Calculated properties

| Compound | Symmetry | Case | Functional | Remark | Result |
|---|---|---|---|---|---|
| orthorhombic Cu2SiO3 | No. 44 | (051) facet, terminated by a half layer of O, with Cu beneath, from the bulk band edges | r²SCAN | - | ionization potential 6.1 eV |
| InP | - | Cu_i diffusion, 1+ charge state | CCSD(T) embedded in RPA+ | - | migration energy for three-dimensional diffusion 0.74 eV |
| tetragonal La10Se19 | No. 86 | self-trapped electron | r2SCAN+rVV10 | no self-trapped carrier was found | self-trapping energy 0.00 eV |
| alpha-quartz SiO2 | P3221 | C on Si's site next to interstitial O | HSE06 | C_Si–O_i(-2) is lower with its parts further apart | transition level (0/-2) above E_v 4.81 eV; transition level (0/-2) below E_c 2.97 eV |
| In2MoO6 | P42/mnm | (100) surface, ending in O over 2 O | r²SCAN | - | specific surface energy 0.9 J/m² |
| fibrous red P | P-1 | interstitial Li | r2SCAN+rVV10 with HSE06 band edges | - | donor level (+1/0) above E_v 2.25 eV; donor ionization energy (+1/0) 0.10 eV |
| tetragonal Au2V3 | No. 139 | dilute Cr solute | r²SCAN | it replaces Au; with a chemical potential of -0.21 eV for the replaced atom | impurity solution energy relative to its pure element 0.48 eV |
| monoclinic ordered Ta0.5Nb0.5O2 | No. 12 | - | r²SCAN | - | average volume per atom 14 A^3/atom |